Task: estimate the ωB97M-V//ωB97X-D3(BJ) result for gaseous WH5 (name: tungsten pentahydride).
Answer: change in the cation's energy on relaxing from the neutral's geometry (the cation is rearranged) -0.30 eV and change in the anion's energy on relaxing from the neutral's geometry -0.41 eV

Task: estimate the r²SCAN+rVV10 result for the reaction O-H* + HfI4 → O-HfI3* + HI on amorphous SiO2 film surface with an areal OH density of 4.1/nm² (1.45 nm² cell) (remark: not checked against measurements; one patch of a glass that a learned potential made; the slab has a lower form).
Answer: reaction energy (from the separated reactants to the adsorbed products) -0.90 eV, reaction energy (from the separated reactants to the separated products) -0.58 eV and desorption energy of the gaseous product 0.32 eV

Task: estimate the PBE0-D3(BJ) on r²SCAN+rVV10 geometries result for the reaction Si-O + NH3 → Si-NH2 + H-O of one molecule with one Si-O bond in OSG (SiCOH) with one methyl group per three Si atoms (modeled as Si30C10O55H30) (at one 1.62 Å bond picked as typical, with the attacked Si bonded to 4 O, and the leaving O to 2 Si at an angle of 137° to the bond) (remark: barely checked against measurements; the glass is a bond-switching model; probably about 0.2 eV too low, to judge by coupled cluster on molecules).
Answer: transition-state energy (relative to the free gas and the empty glass) 1.65 eV and activation barrier (from the molecule's lowest state beside the bond) 1.90 eV

Task: estimate the r²SCAN+rVV10 result for one Ti atom on free-standing pristine monolayer WSe2 in the 1H phase, under 6% biaxial tension (where it lands, in a periodic sheet of 81 atoms) (remark: the spin state depends on the k-mesh).
Answer: highest filled level relative to the vacuum (on the atom's side) -4.15 eV and lowest empty level relative to the vacuum (on the atom's side) -3.97 eV

Q: What does ωB97M-V//ωB97X-D3(BJ) give for the gas-phase dissociative ionization e⁻ + SnH2(NMe3) → SnH(NMe3) + H⁺ + 2 e⁻ (remark: not checked against measurements)?
A: The thermochemical threshold energy at 0 K is 16.24 eV.

Task: estimate the ωB97M-V//r²SCAN+rVV10 result for the reaction Ti(hfac)3* + F* + Hhfac(g) → Ti(hfac)4* + HF(g) at a top Ti atom (originally bonded to 4 O and 2 F) on anatase TiO2(101) after fluorination to 10.3 F nm⁻² (1.16 nm² cell) (remark: not checked against measurements; a state may be metastable; crowded by its periodic images).
Answer: reaction energy of the ligand's uptake 0.48 eV

Q: What does rev-vdW-DF2 give for CH3N(CH2)CH2_ads → CH3N(CH)CH2_ads + H_ads on aluminum-terminated RuAl(100) (remark: not checked against measurements)?
A: The reaction energy (each species adsorbed separately) is 0.63 eV.

Task: estimate the DFT (r2SCAN) result for the Co_Si defect in WSi2 (tungsten disilicide) (I4/mmm) (remark: not checked against measurements).
Answer: formation energy relative to that of Co's most stable site (extreme W-rich limit, where a native defect costs no energy) 0.00 eV, formation energy relative to that of Co's most stable site (extreme Si-rich limit, where a native defect costs no energy) 4.41 eV and formation energy relative to that of Co's most stable site (chemical potentials midway between their two extremes) 0.28 eV

Task: estimate the hybrid DFT (HSE06) result for the F_O defect in amorphous InGaZnO4 with a low mass density of 5.53 g cm⁻³ (at an O site originally bonded to Zn at 1.98 Å, In at 2.15 Å, In at 2.40 Å, In at 2.40 Å, Fermi level at the conduction band minimum, against ½F2 and ½O2) (remark: a learned potential made the glass; not checked against measurements; one site in one model).
Answer: formation energy (charge +1) -1.58 eV and formation energy (charge -1) -0.27 eV

Task: estimate the DFT (r2SCAN) result for an O atom (bonded to 1 In and 2 Ga; 2.89 Å from the defect) at an O vacancy holding one H (charge -1; as H on metal; the missing O was bonded to 3 Ga; nearest metals Ga at 1.4 Å, In at 2.1 Å, Zn at 2.4 Å, Ga at 3.3 Å and Ga at 3.4 Å) in amorphous In-Ga-Zn oxide (In:Ga:Zn = 1:3:2) (remark: such values missed their lab check; a learned potential made the glass; metals trap two of the electrons, and in HSE06 such forms are almost never as stable as charge +1).
Answer: quadrupole coupling C_Q of ¹⁷O -5.51 MHz and field-gradient asymmetry η 0.81

Q: What does LAK on r²SCAN geometries give for a Ga atom (bonded to 4 O; 3.92 Å from the defect) at interstitial H (charge -1; as a hydroxyl; nearest metals In at 2.5 Å, In at 2.6 Å, In at 2.6 Å, Ga at 2.9 Å and In at 3.0 Å) in non-crystalline In–Ga–Zn oxide with [In]:[Ga]:[Zn] = 1:2:1 (remark: such values missed their lab check; a learned potential made the glass; it may ionize in a larger cell; metals trap two of the electrons, and in HSE06 such forms are almost never as stable as charge +1; includes a lasting rearrangement of the glass)?
A: The quadrupole coupling C_Q of ⁷¹Ga is -15.8 MHz.

Q: What does hybrid DFT (HSE06) give for an adatom of H on the S face on free-standing monolayer MoSSe (Janus 2H) (remark: a charge is only barely stable; such values missed their lab check)?
A: The transition level above valence band (0/-1) is 2.10 eV, the transition level below conduction band (0/-1) is 0.01 eV and the transition level relative to the vacuum level (0/-1) is -3.97 eV.